Calculated properties

amorphous SiOₓ with x = 1.5 (modelled as Si44O66), reaction Si-O + HF → Si-F + H-O of one molecule with one Si-O bond, at one 1.66 Å bond picked for a low transition state, with the attacked Si bonded to 3 O and 1 Si, and the leaving O to 2 Si at an angle of 121° to the bond, with the molecule beside it, before it reacts by r2SCAN+rVV10 (remark: the glass is a bond-switching model) -> distance between the attacked Si and the leaving O 1.69 angstrom, Si–F distance (attacked atom to the molecule's F) 3.16 angstrom, distance between the attacking molecule's fluorine and the transferring hydrogen 0.95 angstrom, leaving O–transferred H separation 1.73 angstrom
B- and P-doped silica glass with B:P:Si = 3:2:14 (simulated as Si28B6P4O75), one Xe atom by PBE0-D3(BJ) on r2SCAN+rVV10 geometries (remark: not checked against measurements; the glass is a bond-switching model) -> solution energy at the most stable site (relative to the free gas, negative if bound, median of 5 cells) -0.13 eV